Simulation summary

Compound; Symmetry; Case; Method; Remark; Result
amorphous InGaZnO4 with a low mass density of 4.75 g cm⁻³; -; "O atom (neighbours Ga at 1.80 Å (which has 3 O), Ga at 1.86 Å (4 O), Zn at 2.01 Å (4 O); 2.18 Å from the defect) at an O vacancy (charge +2; the missing O was bonded to 1 In, 1 Ga and 1 Zn; nearest metals Zn at 1.9 Å, In at 2.2 Å, Ga at 2.5 Å, Ga at 3.2 Å and Ga at 3.3 Å)"; r2SCAN; "not checked against measurements; a learned potential made the glass; without the cell's charged background, about 0.2 eV higher per unit of positive charge; with the core hole its sign may differ"; "ΔEB(O 1s, initial state) with respect to the pristine-film O average 0.87 eV; initial-state O 1s core-level binding energy shift relative to the same atom in the defect-free structure 1.22 eV"
C2H6 adsorbed on the Co/Si-terminated CoSi2(110) surface; -; -; rev-vdW-DF2; -; "ΔZPE of adsorption 0 eV; sum of net atomic Bader charges over the adsorbate -0.01 e; work-function difference between the surface with and without the adsorbate, one adsorbate per 1.21 nm² -0.22 eV; wavenumber of the stiffest harmonic adsorbate mode 3017 cm-1"
O2 adsorbed on a free monolayer of h-BN; -; coverage 0.74 per nm², intact; rev-vdW-DF2//r²SCAN+rVV10; not checked against measurements; binding energy to the surface (negative if bound) -0.10 eV
tungsten mononitride (WN); Pm-3m; Zn interstitial; RPBE on r²SCAN geometries; not checked against measurements; heat of solution of Zn from bulk zinc 1.94 eV
Os2Al3; I4/mmm; -; r²SCAN + spin-orbit coupling; not checked against measurements; "ρ₀λ product along a (constant mean free path approximation) 12.2 ×10⁻¹⁶ Ω m²; resistivity–mean free path product for transport along c, constant-λ approximation 48.6 ×10⁻¹⁶ Ω m²; direction-averaged ρ₀λ product (constant mean free path approximation) 16.3 ×10⁻¹⁶ Ω m²"
AlCl(ad) + H(ad) → Al(ad) + HCl(ad) on Al/Rh-terminated RhAl(110); -; -; RPBE//rev-vdW-DF2; "no saddle, and the path may rise further; the top lies below the separated reactants or products"; activation energy along the proposed path, from separately adsorbed reactants 2.27 eV
amorphous Al2SiO5; -; reaction Al-O + H2O → Al-OH + H-O of one molecule with one Al-O bond, at one 1.8 Å bond picked as typical, with the attacked Al bonded to 4 O, and the leaving O to 3 Al at angles of 123° and 127° to the bond, in the product; r²SCAN+rVV10; "a learned potential made the glass; other bonds change too; the attacked bond doesn't fully break"; "distance between the attacked Al and the leaving O 1.99 Å; separation between the Al under attack and the incoming molecule's O 1.89 Å; d(O_molecule–H_transferred) 2.57 Å; leaving O–transferred H separation 1.01 Å"
the reaction CHCHCH* → C2H2* + CH* on Si-terminated MnP-type RhSi(011) (axes b < a < c); -; -; rev-vdW-DF2; not checked against measurements; ΔE_rxn (species adsorbed separately) 1.20 eV
pristine W(110); -; "reaction C4H9* + H2O → C4H10 + OH* at a full inhibitor layer of butanethiol (bound by BuSH → C4H9* + S* + ½ H2; 2.7 per nm²), 1.48 nm² supercell, gas pressure 10 Pa"; transition-state theory on optB88-vdW//r²SCAN+rVV10; r2SCAN+rVV10 missed its lab check on layers' densities and losses; "log10(k_rev/s⁻¹) at 250 °C -2.1; activation energy from the local Arrhenius slope for gaseous product desorption at 250 °C 0.49 eV; log10(k_des/s⁻¹) of the gaseous product at 250 °C 11.3; log10 of the probability of reaction per gas-surface collision at 250 °C -6.6"
the gas-phase dissociation Ti(SiCl3)Cl3 → Ti(SiCl3)Cl2 + Cl; -; -; ωB97M-V//ωB97X-D3(BJ); not checked against measurements; 0 K bond dissociation energy 3.58 eV
amorphous In-Ga-Zn-O (In:Ga:Zn = 2:1:1); -; "O atom (neighbours Zn at 2.05 Å (which has 4 O), In at 2.15 Å (6 O), In at 2.17 Å (6 O), In at 2.20 Å (3 O); 3.39 Å from the defect) at an O vacancy (charge 0; the missing O was bonded to 1 In and 2 Ga; nearest metals In at 1.5 Å, Ga at 1.7 Å, Ga at 2.8 Å, Zn at 3.2 Å and Zn at 3.3 Å)"; r²SCAN ΔSCF; "not checked against measurements; a learned potential made the glass"; oxygen 1s core-level binding energy minus its mean value in the film without defects -0.19 eV
amorphous Si3N4 film surface with NH2 and NH site densities of 4.3 and 4.3 nm⁻², respectively; -; "reaction N-[C4H8O]* + RuCp2 → N-Ru(C5H5)* + [C4H8O]C5H5* (RuCp2 = bis(cyclopentadienyl)ruthenium) at a full inhibitor layer of butanal (bound by butanal → C4H8O*; 0.9 per nm²), 1.16 nm² supercell, gas pressure 10 Pa"; transition-state theory on optB88-vdW//r²SCAN+rVV10; "not checked against measurements; a higher saddle may lie on the way; from a constrained structure, not a true saddle; its edge-sharing tetrahedra may be unusually reactive; one patch of a glass that a learned potential made; the product can fall back, so it assumes a further step that takes 1 s; the slab has a lower form; with estimated vibrations"; "lg(r_net / s⁻¹) per site, competing pathways excluded, T = 150 °C -32.2; lg(r_net / s⁻¹) per site, competing pathways excluded, T = 250 °C -27.0; lg(r_net / s⁻¹) per site, competing pathways excluded, T = 350 °C -24.8"